Computed values

With PBEsol, we obtain for a Zn substitutional on Al in Al2GaP2Sb (I-4m2, no. 119) (site fraction 1/10) (remark: doubtful) a M_tot per cell of 0.252 μ_B and a largest atomic spin magnetic moment of 0.031 μ_B.
Calculations on a Se substitutional on O (4-fold site) in hexagonal gadolinium oxide (P-3m1, no. 164) (site fraction 1/18) with TASK yield a M_tot per cell of 84 μ_B and a largest atomic spin magnetic moment of 6.753 μ_B.
Calculations on Cs substituting for Rb in Rb2NiF5 (P4/mmm) (1 in 8) with r2SCAN yield a M_tot per cell of 4 μ_B and a largest atomic spin magnetic moment of 0.912 μ_B.
With TM, we obtain for a Pb substitutional on Li (8-fold site) in Li9NS3 (Pm-3m, no. 221) (site fraction 1/36) (remark: doubtful: the moment doesn't fit the electron count, so bands are partly filled on this k-mesh) a M_tot per cell of 0.852 μ_B and a largest atomic spin magnetic moment of 0.153 μ_B.
With r2SCAN, we obtain for neutral interstitial Ga in Al2Ga3ScN6 (R3, no. 146) (48-atom simulation cell) a M_tot per cell of 0.926 μ_B and a largest atomic spin magnetic moment of 0.068 μ_B.
Calculations on the neutral H interstitial in chromium triiodide (P-31m, no. 162) (24-atom simulation cell) with r²SCAN+rVV10 yield a M_tot per cell of 19 μ_B and a largest atomic spin magnetic moment of 3.357 μ_B.
With LDA, we obtain for a neutral Ti vacancy defect (site 2 of 2) in Ti2HfSiO8 (Imm2, no. 44) (48-atom simulation cell) (remark: doubtful: the moment doesn't fit the electron count, so bands are partly filled on this k-mesh) a M_tot per cell of 3.221 μ_B and a largest atomic spin magnetic moment of 0.472 μ_B.
Calculations on As substituting for S (site 3 of 5) in Mg3Cd3S5Te (Cm) (1 in 15) with LDA (remark: doubtful) yield a M_tot per cell of 0.914 μ_B.
With PBEsol, we obtain for a neutral Ga vacancy in ScGaN2 (R-3m) (28-atom cell) a M_tot per cell of 1.073 μ_B and a largest atomic spin magnetic moment of 0.090 μ_B.
With r2SCAN, we obtain for the neutral Li interstitial in BiCoAsO5 (P-1, no. 2) (32-atom simulation cell) a M_tot per cell of 11 μ_B and a largest atomic spin magnetic moment of 2.621 μ_B.
Calculations on a neutral S vacancy (next to 1 Ta and 2 Zr) in ZrTa2MoS8 (Pmm2) (24-atom cell) with r²SCAN+rVV10 (remark: doubtful) yield a M_tot per cell of 0.035 μ_B.
Calculations on an As substitutional on Se in W2SeTe3 (P-3m1, no. 164) (site fraction 1/8) with HSE06 (remark: doubtful) yield a M_tot per cell of 0.500 μ_B and a largest atomic spin magnetic moment of 0.101 μ_B.
With SCAN+rVV10, we obtain for a Na substitutional on Sn in LN-type zinc metastannate (25% Na substitution) a M_tot per cell of 3 μ_B and a largest atomic spin magnetic moment of 0.427 μ_B.
With PBEsol, we obtain for a neutral Sb vacancy defect in Al7P4Sb3 (R3, no. 146) (42-atom simulation cell) (remark: doubtful: the moment doesn't fit the electron count, so bands are partly filled on this k-mesh) a M_tot per cell of 0.750 μ_B and a largest atomic spin magnetic moment of 0.089 μ_B.
With WC, we obtain for a neutral Ag vacancy defect in VAgF6 (R-3, no. 148) (32-atom simulation cell) a M_tot per cell of 1 μ_B and a largest atomic spin magnetic moment of 0.242 μ_B.
Calculations on Ti substituting for Al in Ca4Al6O13 (I-43m) (1 in 12) with PBEsol+SOC yield a M_tot per cell of 0.921 μ_B, a largest atomic spin magnetic moment of 0.666 μ_B and a largest orbital moment magnitude on any atom of 0.031 μ_B.
Calculations on a neutral Ti-on-Mn antisite defect in MnTiO4 (P2_1/c, no. 14) (36-atom simulation cell) with r²SCAN+rVV10 yield a M_tot per cell of 3 μ_B and a largest atomic spin magnetic moment of 2.562 μ_B.
With LDA, we obtain for a Ti substitutional on Sb in Cs2SbSnH (P-1, no. 2) (site fraction 1/6) (remark: doubtful: the moment doesn't fit the electron count, so bands are partly filled on this k-mesh) a M_tot per cell of 1.111 μ_B and a largest atomic spin magnetic moment of 1.144 μ_B.
Calculations on a Cu substitutional on Zr in scheelite-type zirconium silicate (site fraction 1/8) with r2SCAN yield a M_tot per cell of 3 μ_B and a largest atomic spin magnetic moment of 0.994 μ_B.
Calculations on a neutral Ga vacancy in Zn3GaAlN4 (Cc) (36-atom cell) with PBEsol (remark: doubtful: the moment doesn't fit the electron count, so bands are partly filled on this k-mesh) yield a M_tot per cell of 1.623 μ_B and a largest atomic spin magnetic moment of 0.394 μ_B.
With r2SCAN, we obtain for a P substitutional on Zn in zinc telluride (site fraction 1/16) (remark: doubtful) a M_tot per cell of 1 μ_B and a largest atomic spin magnetic moment of 0.280 μ_B.
Calculations on a neutral O vacancy defect (site 4 of 5) in FeZnPO5 (P-1, no. 2) (32-atom simulation cell) with PBEsol (remark: doubtful: the moment doesn't fit the electron count, so bands are partly filled on this k-mesh) yield a M_tot per cell of 1.089 μ_B and a largest atomic spin magnetic moment of 3.499 μ_B.
Calculations on a Ti substitutional on Ga in VGa3O7 (R3m, no. 160) (site fraction 1/9) with PBEsol yield a M_tot per cell of 0.999 μ_B and a largest atomic spin magnetic moment of 0.690 μ_B.
With r²SCAN+rVV10, we obtain for a Mg substitutional on Ga (site 2 of 7) in AlGa7N8 (P3m1, no. 156) (14.3% Mg substitution) (remark: doubtful: the moment doesn't fit the electron count, so bands are partly filled on this k-mesh) a M_tot per cell of 0.897 μ_B and a largest atomic spin magnetic moment of 0.685 μ_B.